With ωB97M-V//r²SCAN+rVV10, we obtain for the reaction O-Ta(NMe2)4* + O3 → O-Ta(NMe2)3(NMeCH2-OOOH)* (oxidant's insertion; following O-H* + Ta(NMe2)5 → O-Ta(NMe2)4* + HNMe2; the grafted Ta is bonded to one O of the surface) on α-cristobalite SiO2(101) with 4.9 single silanols per nm² (1.63 nm² cell) (remark: not checked against measurements; an electron probably moves on adsorption; the surface has already gained unpaired spins) an adsorption energy before reaction (negative if bound) of -1.40 eV.